La4SnTe2S in Imma by r2SCAN+rVV10 => formation enthalpy -1.77 eV atom⁻¹
Ce4SbTe3 in I4/mmm, no. 139 by r2SCAN+rVV10 => formation enthalpy -1.63 eV atom⁻¹
MgGaAl4 in Cmmm, no. 65 by r²SCAN => formation enthalpy 0.01 eV atom⁻¹
LaCu2PuO2S2 in P4mm by r²SCAN => formation enthalpy -2.15 eV atom⁻¹
Zn2PaNpO8 in C2/m, no. 12 by r²SCAN => formation enthalpy -2.60 eV atom⁻¹
Rb4PaU3S12 in Im-3m, no. 229 by r2SCAN+rVV10 => formation enthalpy -1.68 eV atom⁻¹
Y5Si4 in P21/c by r²SCAN => formation enthalpy -0.84 eV atom⁻¹
Nb4Ni2In5 in P2/m by r²SCAN => formation enthalpy -0.09 eV atom⁻¹
KCe2NbO6 in C2/m by r2SCAN+U => formation enthalpy -3.37 eV atom⁻¹
K3Cu2PdBr9 in P-3m1, no. 164 by r2SCAN+rVV10 => formation enthalpy -1.03 eV atom⁻¹
Sc6Al2ON in Fm-3m by r²SCAN => formation enthalpy -1.39 eV atom⁻¹
AuAsP2O8 in C2/m, no. 12 by r²SCAN => formation enthalpy -1.62 eV atom⁻¹
SrIrCu3 in Cmcm by r²SCAN => formation enthalpy -0.03 eV atom⁻¹
Ba4Mg3Ag in P4/mmm, no. 123 by r²SCAN => formation enthalpy -0.09 eV atom⁻¹
Zr2AtBr5 in Amm2, no. 38 by r2SCAN+rVV10 => formation enthalpy -1.46 eV atom⁻¹
Mg3Rh4Sb in R-3m, no. 166 by r²SCAN => formation enthalpy -0.64 eV atom⁻¹
CaYS2 in P6_3/mmc, no. 194 by r²SCAN => formation enthalpy -2.29 eV atom⁻¹
TaP2NCl12 in C2/c, no. 15 by r2SCAN+rVV10 => formation enthalpy -1.18 eV atom⁻¹
La3Ir5Al6 in Pmmn, no. 59 by r²SCAN => formation enthalpy -0.87 eV atom⁻¹
Ca2Au3Ga5 in Ibam, no. 72 by r²SCAN => formation enthalpy -0.58 eV atom⁻¹
Ti5Co4Al in P4/mmm, no. 123 by r²SCAN => formation enthalpy -0.40 eV atom⁻¹
Pr14C14Cl9 in Pc, no. 7 by r²SCAN => formation enthalpy -1.20 eV atom⁻¹
C32H26N2O4 in P-1 by r2SCAN+rVV10 => formation enthalpy -0.18 eV atom⁻¹
La6AgIn5 in Cmmm, no. 65 by r²SCAN => formation enthalpy -0.57 eV atom⁻¹